B4P2AsSb (Amm2), at 10 GPa | GFN1-xTB (tight binding) | V/N 13 Å3/atom
AuLiSb2 (C2/m, monoclinic) | r2SCAN | heat of formation -0.3 eV atom⁻¹
Ba2SH2 (P-3m1), at 1.5 GPa | r2SCAN (remark: without LO-TO splitting) | highest phonon wavenumber at q = 0 (without LO–TO splitting) 788 cm^-1
W2NiCoSb4 (P-3m1, trigonal) | HSE06 | bulk modulus K 155 GPa
Zn2CaSiGe (Cmcm, orthorhombic) | HSE06 | density of states N(E) averaged over approximately EF ± 0.4 eV 0.182 states/eV per atom | maximum phonon frequency at Γ (simulation cell) 377.9 cm^-1
Sr2HgGe (I4/mmm) | PBEsol | V/N 29 Å3/atom
NiCo2Mo3 (P-6m2, hexagonal), on the lattice of Mo3Ru2Ni | LDA | calculated E_gap 0.0 eV
Sn3Hf2S10 (P-3m1, trigonal), +5.4% shear strain between [11-20] and [0001] | r2SCAN+D3(BJ) | calculated lowest direct bandgap 1.956 eV